{"compound": "W2MoSi6", "space_group": "C222", "system": "(001) surface, 6.6 Å film", "method": "DFT (PBEsol)", "E_surf [J m-2]": 2.33}
{"compound": "Ga2Al2SiO8", "space_group": "C2/m", "system": "(001) surface, 15.0 Å thin film", "method": "MACE-MPA-0+D3(BJ) (machine-learned potential)", "E_surf [J m-2]": 1.75}
{"compound": "ilmenite ZnSnO3", "system": "(0001) surface, 9.5 Å thin film", "method": "DFT (PBE)", "E_surf [J m-2]": 0.35}
{"compound": "FeCo2Ni4", "space_group": "R-3m", "system": "(11-20) surface, 3.7 Å thin film", "method": "DFT (PBEsol)", "E_surf [J m-2]": 2.74}
{"compound": "ordered TiSi0.5Ge0.5", "space_group": "P-6m2", "system": "(010) surface, 3.5 Å thin film", "method": "PET-OMat-S (machine-learned potential)", "E_surf [J m-2]": 1.35}
{"compound": "ordered SnS0.5Te0.5", "space_group": "R-3m", "system": "(11-20) surface, 8.5 Å thin film", "method": "PET-OMat-S (machine-learned potential)", "E_surf [J m-2]": 0.13}
{"compound": "TaSiC2", "space_group": "R3m", "system": "(11-20) surface, 9.6 Å thin film", "method": "MACE-MPA-0 (machine-learned potential)", "E_surf [J m-2]": 1.64}
{"compound": "MnNbSi2", "space_group": "P21", "system": "(001) surface, 4.8 Å film", "method": "DFT (PBEsol)", "remark": "doubtful", "E_surf [J m-2]": 2.36}
{"compound": "FeNi2Zn", "space_group": "Pmmm", "system": "(110) surface, 6.1 Å thin film", "method": "DFT (PBE)", "remark": "doubtful: it includes the strain energy of another functional's geometry", "E_surf [J m-2]": 2.04}
{"compound": "alpha-ScHO2", "space_group": "Pnma", "system": "(010) surface, 6.5 Å film", "method": "DFT (PBE)", "E_surf [J m-2]": 1.14}
{"compound": "In3PAs2", "space_group": "I-4m2", "system": "(100) surface, 4.3 Å thin film", "method": "DFT (r2SCAN)", "E_surf [J m-2]": 0.50}
{"compound": "BaMn2P2", "space_group": "I4/mmm", "system": "(101) surface, 7.2 Å thin film", "method": "DFT (r2SCAN)", "remark": "doubtful: it includes the strain energy of another functional's geometry", "E_surf [J m-2]": 1.02}
{"compound": "ordered Hf0.5Ti0.5O2", "space_group": "P-421m", "system": "(100) surface, 9.5 Å thin film", "method": "DFT (PBE)", "E_surf [J m-2]": 0.83}
{"compound": "HfSiTe", "space_group": "P4/nmm", "system": "(100) surface, 3.7 Å thin film", "method": "DFT (r2SCAN)", "remark": "doubtful: it includes the strain energy of another functional's geometry", "E_surf [J m-2]": 1.43}
{"compound": "ordered In0.75Al0.25P", "space_group": "Cm", "system": "(010) surface, 10.3 Å thin film", "method": "DFT (PBE)", "E_surf [J m-2]": 0.64}
{"compound": "Ag", "space_group": "Fm-3m", "system": "(111) surface, 12.0 Å film", "lab value": "Ag (Fm-3m): mean surface energy = 1.14 J/m² (crystal-vapour)", "method": "BLYP", "E_surf [J m-2]": 0.55}